First-principles data

Formula	Symmetry	Method	Direction-averaged hole mass mh (harmonic mean) [m₀]	G_Hill [GPa]	Modulus of elasticity (Hill average) [GPa]	C11 [GPa]	C12 [GPa]
ordered Cd0.4Zn0.6Te	I-4m2	GGA-PBEsol	0.165	19.05	50.29	76.15	24.15